Simulation summary

r²SCAN run on low-density amorphous InGaZnO4 (4.75 g/cm³), In atom (with a share of the trapped electrons; neighbours O at 2.15, 2.27 and 2.28 Å; nearest metal In at 3.06 Å; 2.64 Å from the defect) at interstitial H (charge -1; as a hydroxyl; nearest metals Ga at 2.3 Å, Zn at 2.4 Å, In at 2.6 Å, Zn at 2.9 Å and In at 3.0 Å) (remark: not checked against measurements; a learned potential made the glass; metals trap two of the electrons, and in HSE06 such forms are almost never as stable as charge +1; without the cell's charged background, about 0.2 eV higher per unit of positive charge; with the core hole its sign may differ) finished: initial-state In 1s core-level shift (CLS) from the mean In binding energy in the defect-free film = 0.08 eV, change in the atom's initial-state In 1s binding energy on introducing the defect = -0.14 eV